First-principles data

dysprosium orthoferrite (DyFeO3) (space group Pm-3m) / r2SCAN+U / modulus of elasticity in shear: 98 GPa / modulus of elasticity: 254 GPa
RuCa6O8 (space group Fm-3m) / r²SCAN / maximum local magnetic moment: 1.18 μ_B / saturation magnetic polarisation Js: 0.00 T